First-principles data

We ran SevenNet-l3i5 (machine-learned potential) on the Mo<sub>Ti</sub> defect in alpha-Ti (#194) (substitution level 1/36) and found that its substitution energy E<sub>sub</sub> is -0.2 eV.
When a neutral Nb vacancy (site 1 of 2) in CrNb3S6 (P6322) (40-atom cell, from the pure elements) is calculated with SevenNet-0 (machine-learned potential), the defect formation energy is 4.2 eV.
When the H<sub>i</sub><sup>0</sup> defect in WIr<sub>3</sub>O<sub>8</sub> (#65) (simulation box of 24 atoms) is calculated with WC, the density of electronic states g(E) within roughly 0.4 eV on either side of the Fermi level is 0.399 states/eV per atom.
When the Vac<sub>S</sub><sup>0</sup> defect (site 1 of 3) in ZrSnS<sub>3</sub>Se (#156) (24-atom supercell, elemental reference states) is calculated with PBE+D3(BJ), the defect formation energy is 1.8 eV.
When Hf2GeSiO8 (C2/m) is calculated with HSE03, the calculated bandgap energy is 2.9 eV.
We ran DFT (PBE) on AgCuAl<sub>2</sub> (#44) and found that its mean atomic volume is 15 Å³/atom.
When the 3C-SiC(110) surface (H-passivated thin film, t = 7.7 Å) is calculated with DFT (r2SCAN) (remark: doubtful: it includes the strain energy of another functional's geometry), the surface energy γ relative to the bulk crystal and gas-phase H<sub>2</sub> is -0.031 J/m^2.
We ran PET-OMat-S (machine-learned potential) on the Vac<sub>Ge</sub><sup>0</sup> defect in SnGeSi<sub>6</sub> (#111) (32-atom supercell, elemental reference states) and found that its defect formation energy is 2.6 eV.
We ran DFT (PBE) on the In<sub>Sn</sub> defect in Pt<sub>6</sub>GaSn (#123) (substitution level 1/4) and found that its substitution energy E<sub>sub</sub> is 0.1 eV.
We ran DFT (PBE) on Cu<sub>3</sub>Al<sub>2</sub> (#12) and found that its shortest interatomic contact is 2.571 Å.
When the In<sub>Ge</sub> defect in SnGe<sub>2</sub>Si<sub>3</sub>N<sub>8</sub> (#12) (In doping level: 12.5%) is calculated with DFT (PBEsol) (remark: doubtful), the total spin magnetic moment of the cell is 0.455 μB and the maximum local spin moment is 0.036 μB.
When CsAg<sub>3</sub>Cl<sub>4</sub> (#221) is calculated with DFT (PBEsol), the enthalpy of formation is -0.6 eV/atom.
We ran DFT (LDA) on the (100) surface of HgZnF4 (Cmmm) (10.5 Å film) and found that its ⟨d<sub>NN</sub>⟩ is 2.047 Å, its distance between the top and bottom atomic planes of the slab is 9.387 Å and its shortest interatomic contact is 1.934 Å.
When In4GaAs2Sb3 (R3m) is calculated with DFT (PBEsol), the wavenumber of the lowest-lying optical phonon at the Brillouin zone centre (negative if imaginary) is 25.93 cm^-1.
When I-AuBr is calculated with HSE06+D3(BJ)-ATM, the calculated bandgap energy is 2.5 eV.
When the Sb<sub>Ge</sub> defect (site 4 of 5) in Ge<sub>5</sub>Si<sub>9</sub> (#160) (substitution level 1/15) is calculated with DFT (LDA) (remark: doubtful: it includes the strain energy of another functional's geometry), the substitution energy E<sub>sub</sub> is 1.1 eV.
When the HfNi<sub>3</sub>(0001) surface (#194) (slab thickness = 6.4 Å) is calculated with SevenNet-0 (machine-learned potential), the surface formation energy is 1.8 J/m^2.
We ran rSCAN on the N<sub>C</sub> defect (next to 1 Nb and 3 Si) in NbSi<sub>2</sub>C<sub>3</sub> (#156) (substitution level 1/12) and found that its density of electronic states g(E) within roughly 0.4 eV on either side of the Fermi level is 0.329 states/eV per atom.
We ran DFT (r2SCAN) on the (0001) surface of ilmenite NiTiO3 (R-3) (4.5 Å film) (remark: not the ground state) and found that its maximum local spin moment is 1.614 μB.
We ran hybrid DFT (HSE06) on the (010) surface of orthorhombic InS (Pnnm) (21.4 Å film) and found that its calculated bandgap energy is 0.0 eV. As measured, bulk InS (orthorhombic, Pnnm) has a band gap of 1.9 eV.
We ran PET-OMAD-S (machine-learned potential) on the (110) surface of orthorhombic tridymite (SiO2) (C2221) (4.4 Å film) and found that its surface formation energy is 0.6 J/m^2. When SiO2 (phase not stated) is measured, the mean surface energy is 0.307 J/m² (silica).
When NiPS<sub>3</sub> (#12) is calculated with DFT (LDA), the calculated largest E<sub>g</sub> near the Fermi energy is 0.381 eV and the calculated highest occupied to lowest unoccupied eigenvalue gap is 0.381 eV. Measurements on NiPS3 (C2/m) find an optical gap of 1.6 eV (monoclinic).
We ran DFT (PBE) on the zinc-blende BP(110) surface (slab thickness = 20.9 Å) and found that its surface formation energy is 2.0 J/m^2.
When TaTi<sub>2</sub>Ge<sub>2</sub>Si<sub>4</sub> (#3) is calculated with DFT (PBE), the density of electronic states g(E) within roughly 0.4 eV on either side of the Fermi level is 0.335 states/eV per atom and the ΔH<sub>mix</sub> relative to Ta<sub>3</sub>Ge<sub>2</sub>Si<sub>4</sub> (C222) and Ti<sub>3</sub>Ge<sub>2</sub>Si<sub>4</sub> (C222) is -20.51 meV atom⁻¹.
We ran DFT (r2SCAN) on the Vac<sub>Se</sub><sup>0</sup> defect (site 1 of 3) in a sheet of Mo<sub>4</sub>Se<sub>7</sub>S (36-atom supercell, elemental reference states) (remark: doubtful: it includes the strain energy of another functional's geometry) and found that its defect formation energy is 2.4 eV.
When the Mo<sub>i</sub><sup>0</sup> defect in Mo (simulation box of 32 atoms) is calculated with DFT (PBEsol), the density of electronic states g(E) within roughly 0.4 eV on either side of the Fermi level is 0.681 states/eV per atom.
When AuLi<sub>3</sub> (#225) is calculated with PW91, the density of electronic states g(E) within roughly 0.4 eV on either side of the Fermi level is 0.332 states/eV per atom.
We ran DFT (PBEsol) on a (11-20) thin film of AuAg (≈7 Å thick, Ag → Pt substitution at the outermost Ag sites) (remark: doubtful) and found that its work function φ is 5.3 eV.
We ran DFT (PBEsol) on the Vac<sub>N</sub><sup>0</sup> defect (site 2 of 4) in GaAl<sub>3</sub>N<sub>4</sub> (#8) (-2.25% biaxial strain in the (001) plane ({10-11} of the parent hexagonal lattice), 32-atom supercell, relative to the pure elements) and found that its defect formation energy is 4.9 eV.
When MnFeTa<sub>2</sub>O<sub>8</sub> (#8) is calculated with DFT (PBE), the mean Fe–neighbor distance (6 nearest neighbors) is 2.073 Å and the mean Mn–neighbor distance (6 nearest neighbors) is 1.983 Å.
When a sheet of HfSSe (P63mc) (3 layers) is calculated with PBE+D3(BJ), the energy of cleavage is 0.4 J/m^2.
We ran DFT (r2SCAN) on the Al<sub>Zn</sub> defect (site 1 of 2) in Pb<sub>2</sub>ZnO<sub>3</sub> (#99) (substitution level 1/4) (remark: doubtful: it includes the strain energy of another functional's geometry) and found that its substitution energy E<sub>sub</sub> is -1.6 eV.